Simulation summary

crystal  system  functional  remark  result
Si dangling bond (Si₂Ge back-bonds) near the interface of SiO2 with Si0.75Ge0.25(110) strained to the Si lattice  0.8 Å into the Si0.75Ge0.25 from interface 2, total charge 0, reaction: Si• + HF → Si-F + H  HSE06  one path at one site in one model; the released atom ends up bonded, not free; not checked against measurements  energy of the initial state with respect to the neutral dangling bond plus free HF 0.11 eV; E_TS relative to neutral DB + HF(g) 1.51 eV; energy of the reaction-path end point relative to the neutral dangling bond and HF at infinite separation 0.27 eV
a Ge dangling bond (backed by two Ge and one O) near the interface of HfO2 on Ge(001)  0.4 Å into the Ge from interface 2, the lower (001) face of Ge against HfO2, total charge 0, reaction: among the atoms of Ge• + HF, a step that breaks Ge-O, O-Hf, O-Hf, O-Hf, Hf-O, Hf-O, Hf-O, O-Hf, O-Hf, O-Hf, O-H and Hf-F and forms Ge-F and Ge-H  HISS  one path at one site in one model; the start was held apart, and is no minimum; may include a change elsewhere in the stack; the path dips below its start; not checked against measurements  energy of the initial state with respect to the neutral dangling bond plus free HF -0.67 eV
Ga dangling bond with two Sb and one O back-bond near the Al2O3/Ga-terminated GaSb(001) interface  0.2 Å into the GaSb from interface 1, the upper cation-terminated (001) face of GaSb against Al2O3, total charge 0, reaction: Ga• + HF → Ga-F + H  r²SCAN  one path at one site in one model; the released atom ends up bonded, not free; an end point may not be fully relaxed; the path dips below its start; the reactants have a lower arrangement; not checked against measurements  energy of the initial state with respect to the neutral dangling bond plus free HF -0.17 eV
a Si dangling bond (backed by two Si and one O) near the interface of HfO2 on Si(001)  0.6 Å into the Si from interface 2, the lower (001) face of Si against HfO2, total charge 0, reaction: among the atoms of Si• + HF, a step that breaks Hf-F and O-Hf and forms Si-F  r²SCAN  one path at one site in one model; the reactants have a lower arrangement; not checked against measurements  energy of the initial state with respect to the neutral dangling bond plus free HF -0.66 eV
near-interface Ge dangling bond with two Si and one Ge back-bonds at SiO2 on strain-relaxed Si0.5Ge0.5(001)  0.5 Å into the Si0.5Ge0.5 from interface 2, total charge 0, reaction: Ge• + HF → Ge-F + H  r²SCAN  one path at one site in one model; the released atom ends up bonded, not free; not checked against measurements  energy of the initial state with respect to the neutral dangling bond plus free HF -0.16 eV; E_TS relative to neutral DB + HF(g) 0.93 eV; energy of the reaction-path end point relative to the neutral dangling bond and HF at infinite separation -0.28 eV
a Si dangling bond (backed by two Ge and one O) near the interface of HfO2/SiO2 on Si0.75Ge0.25(001) strained to Si  0.4 Å into the Si0.75Ge0.25 from interface 4, the lower (001) face of Si0.75Ge0.25 against SiO2, total charge 0, reaction: Si• + HF → Si-F + H  HISS  one path at one site in one model; the molecule starts bonded to another atom; the released atom ends up bonded, not free; an end point may not be fully relaxed; the path dips below its start; not checked against measurements  energy of the initial state with respect to the neutral dangling bond plus free HF -0.66 eV